With DFT-r2SCAN, we obtain for monoclinic Mo4NbTi [P2/m, monoclinic] (pressurized to 3 GPa) a unit-cell parameter a of 2.788 Å, a b-axis length of 4.435 Å, a cell parameter along the c axis of 7.675 Å, a ρ of 9.178 g/cc, a mean distance to the closest neighbouring atom of 2.696 Å and a d_min(Ti–first shell) of 2.711 Å.
Calculations on orthorhombic HfGe3O8 [Cmmm, orthorhombic] with HSE06@PBE yield a theoretical Eg (direct) of 3.671 eV.